{"formula": "TiNbSi", "sg": "P3m1", "xc": "GGA-PBE", "energy of formation [eV/atom]": -0.09}
{"formula": "A15 V₃Ge", "xc": "LAK", "remark": "doubtful: it includes the strain energy of another functional's geometry", "energy of formation [eV/atom]": -0.32, "lab value": "formation enthalpy = -141.2 kJ/mol (cubic, 298 K)"}
{"formula": "OsSi", "sg": "Pm3̄m", "xc": "GGA-PBEsol", "energy of formation [eV/atom]": -0.42, "lab value": "OsSi (P213): formation enthalpy = -65.2 kJ/mol (298 K)"}
{"formula": "Ga₂BP₃", "sg": "P3m1", "xc": "GGA-PBE", "energy of formation [eV/atom]": -0.17}
{"formula": "BeHgS2", "sg": "P-4m2", "xc": "DFT-LDA", "energy of formation [eV/atom]": -0.67}
{"formula": "antiperovskite Sr₃NSb", "xc": "LAK", "energy of formation [eV/atom]": -1.02}
{"formula": "ordered Mg₀.₅Zn₀.₅S₀.₅Se₀.₅", "sg": "R3m", "xc": "GGA-PBEsol", "energy of formation [eV/atom]": -0.97}
{"formula": "RbAg3Br4", "sg": "Pm-3m", "xc": "GGA-PBE", "energy of formation [eV/atom]": -0.62}
{"formula": "ZrNiGe half-Heusler", "xc": "GGA-PBEsol", "energy of formation [eV/atom]": -0.84}
{"formula": "Ca2ZnP2", "sg": "I4/mmm", "xc": "r2SCAN meta-GGA", "remark": "doubtful", "energy of formation [eV/atom]": -1.00}
{"formula": "Ta₂TiB₆", "sg": "R3̄m", "xc": "PET-OMAD-S (machine-learned potential)", "energy of formation [eV/atom]": -0.88}
{"formula": "Y₃TlZn₂", "sg": "P3̄m1", "xc": "PET-OMAD-S (machine-learned potential)", "energy of formation [eV/atom]": -0.40}
{"formula": "IrCuAl", "sg": "P3m1", "xc": "SevenNet-0 (machine-learned potential)", "energy of formation [eV/atom]": -0.29}
{"formula": "A15 V₃Au", "sg": "Pm3̄n", "xc": "PET-OMAD-S (machine-learned potential)", "energy of formation [eV/atom]": -0.09}
{"formula": "wolframite-type ScTaO₄", "xc": "DFT-LDA", "energy of formation [eV/atom]": -3.58}
{"formula": "MgBe₇", "sg": "P6̄m2", "xc": "r²SCAN+D4", "remark": "doubtful: it includes the strain energy of another functional's geometry", "energy of formation [eV/atom]": 0.26}
{"formula": "W₄Al₂CN", "sg": "P3̄m1", "xc": "r2SCAN meta-GGA", "energy of formation [eV/atom]": 0.00}
{"formula": "Li5Mg3", "sg": "Cmmm", "xc": "GGA-PBE", "energy of formation [eV/atom]": -0.05}
{"formula": "GaAl₂PAs₂", "sg": "I4̄m2", "xc": "GGA-PBEsol", "energy of formation [eV/atom]": -0.43}
{"formula": "ordered Zr₀.₅Ti₀.₅N", "sg": "R3̄m", "xc": "DFT-LDA", "energy of formation [eV/atom]": -2.14}
{"formula": "L1₂-ordered AgPt₃", "xc": "GGA-PBEsol", "energy of formation [eV/atom]": 0.03}
{"formula": "ε-ZrH₂", "xc": "DFT-LDA", "remark": "doubtful: it includes the strain energy of another functional's geometry", "energy of formation [eV/atom]": -0.86, "lab value": "formation enthalpy = -169 kJ/mol (single crystal, 298 K)"}
{"formula": "HfZrBSi", "sg": "P4/mmm", "xc": "MACE-MPA-0 (machine-learned potential)", "energy of formation [eV/atom]": -0.37}
{"formula": "Ca₃GeAs", "sg": "Pm3̄m", "xc": "r2SCAN meta-GGA", "energy of formation [eV/atom]": -0.63}